Calculated properties

LDA run on W3MoS2Se6 (space group Pm), neutral Mo-on-W antisite (site 2 of 3), 24-atom cell, from the pure elements (remark: doubtful: it includes the strain energy of another functional's geometry) finished: defect formation energy = -0.4 eV
GGA-PBE run on Ni3Pd2 (space group #12), (001) facet, film thickness 10.9 Å finished: net moment = 0.6 μB/atom
SevenNet-0 (machine-learned potential) run on Mg2SnGeN4 (space group Pc) finished: volume = 13 Å³/atom
r²SCAN run on Ru3Sb (space group #221), (111) facet, film thickness 4.5 Å finished: density of states within about 0.2 eV of the Fermi level = 1.500 states/eV per atom
r²SCAN run on Al3CoRhRu (space group #38), (010) facet, film thickness 6.2 Å finished: surface energy = 2.5 J/m2
WC run on WC-type molybdenum monocarbide, (11-20) facet, film thickness 8.7 Å finished: density of states within about 0.2 eV of the Fermi level = 0.452 states/eV per atom
Stillinger-Weber (force field) run on Zn3SeTe2 (space group #156) finished: volume = 26 Å³/atom
SevenNet-0 (machine-learned potential) run on Al5Co4Nb2Ti (space group #6) finished: energy of formation = -0.4 eV/atom
r²SCAN run on B1 rubidium chloride, (001) facet, film thickness 10.0 Å finished: mean distance to the nearest neighbour = 3.284 Å, distance between the film's outermost nuclei = 6.578 Å, shortest distance between two atoms = 3.279 Å
GGA-PBE run on stannic selenide (SnSe2), 2D slab finished: lattice constant a = 3.869 Å, mean distance to the nearest neighbour = 2.745 Å, height between the outermost atoms = 3.192 Å, mean distance from Se to its 3 nearest neighbours = 2.745 Å
PBE+D3 run on GaIn2P3 (space group #156), (11-20) facet, film thickness 4.1 Å finished: electron affinity = 3.5 eV
GGA-PBEsol run on ordered Hf0.5Zr0.5O2 (space group #88), (110) facet, film thickness 7.1 Å finished: ionization energy = 5.8 eV
HSE run on indium(II) telluride (InTe), 2D slab finished: calculated widest gap near the Fermi level = 2.411 eV, calculated gap between filled and empty levels = 2.411 eV
GGA-PBE run on GaAlAs2 (space group C2) finished: lattice constant a = 12.87 Å, lattice constant b = 5.747 Å, lattice constant c = 8.140 Å, β of the conventional cell = 108.5 °
GGA-PBEsol run on Ta2ScLuO8 (space group #3), neutral Ta vacancy (V_Ta) (site 1 of 2), 24-atom host supercell, chemical potentials taken from the elemental phases finished: defect formation energy = 19.0 eV
r²SCAN run on eta2-CuAl finished: lattice constant a = 11.96 Å, lattice constant b = 4.066 Å, lattice constant c = 6.854 Å, β of the conventional cell = 124.9 °
SevenNet-0 (machine-learned potential) run on face-centered cubic copper, neutral O interstitial (O_i), 27-atom host supercell, chemical potentials taken from the elemental phases finished: defect formation energy = 0.3 eV
SCAN run on Cu3Au-type PtCu3 finished: calculated band gap = 0.0 eV; vs observed: band gap 0 eV (ordered L1_2, metallic, no gap)
GGA-PBE run on ZrCo2Si2 (space group #139), (100) facet, film thickness 5.6 Å finished: density of states within about 0.2 eV of the Fermi level = 1.095 states/eV per atom
GGA-PBE run on Pd2Rh (space group #12), (100) facet, film thickness 6.7 Å finished: mean distance to the nearest neighbour = 2.716 Å, distance between the film's outermost nuclei = 4.598 Å, shortest distance between two atoms = 2.693 Å
GGA-PBE run on ordered Sn0.5Ge0.5O2 (space group #14), neutral O vacancy (V_O) (next to 1 Ge and 2 Sn), supercell of 24 atoms finished: mean outward shift of the defect site's first shell of neighbours = -0.035 Å
LDA run on thallium monoiodide (TlI), thin film exposing the (110) face, around 15 angstroms thick, outermost thallium swapped out for rubidium finished: electron affinity = 2.9 eV
BLYP run on YTiSi (space group P4/nmm), (100) surface, 6.1 Å film (remark: doubtful: it includes the strain energy of another functional's geometry) finished: surface energy = 1.4 J/m2
PBE+D4 run on B2 muriate of potash (space group #221) finished: energy of formation = -2.1 eV/atom; vs observed: KCl (Fm-3m): formation enthalpy -436.75 kJ/mol (298.15 K)
PET-OMat-S (machine-learned potential) run on AlCrNbC (space group #187) finished: energy of formation = -0.3 eV/atom
GGA-PBEsol run on NbTa2N3 (space group #44), (010) facet, film thickness 13.5 Å finished: density of states within about 0.2 eV of the Fermi level = 0.366 states/eV per atom
r²SCAN run on ZnNiSe2 (space group #166) finished: density of states within about 0.2 eV of the Fermi level = 0.669 states/eV per atom, mean Fermi velocity = 4.705 10⁵ m/s
vdW-DF-C09 run on NaLaTe2 (space group R-3m), (10-10) surface, 6.6 Å film finished: electron affinity = 2.9 eV
GGA-PBEsol run on ordered In0.75Ga0.25N (space group #8) finished: lattice constant a = 12.65 Å, lattice constant b = 3.437 Å, lattice constant c = 5.970 Å, density = 6.810 g/cm³, mean distance to the nearest neighbour = 2.048 Å, β of the conventional cell = 117.9 °
PET-MAD-S 1.6 (machine-learned potential) run on ordered Hf0.75Zr0.25N (space group #44) finished: shear modulus (Hill average) = 174.9 GPa, Young's modulus (Hill average) = 413.4 GPa, Poisson's ratio (Hill average) = 0.182
PET-OMAD-S (machine-learned potential) run on ScTaB2 (space group Pmn21) (remark: without LO-TO splitting) finished: top optical phonon = 687 cm-1
GFN1-xTB (tight binding) run on ordered GaSb0.25As0.75 (space group #215) finished: volume = 25 Å³/atom